Simulation summary

crystal, method, remark, log10 of the forward reaction rate per site in s⁻¹ at unit coverages and 200 °C, log10 of the forward reaction rate per site in s⁻¹ at unit coverages and 300 °C, log10 of the forward reaction rate per site in s⁻¹ at unit coverages and 400 °C, "common logarithm of the rate constant of the back reaction in s⁻¹ per site, at 300 °C and unit coverages"
reaction MoBr* + H* → Mo* + HBr* on Si-terminated hexagonal MoSi2(10-11), harmonic transition-state theory on rev-vdW-DF2, this method missed its lab check on barriers; the saddle is mainly another motion than the bond's breaking, -11.8, -7.2, -4.0, 11.6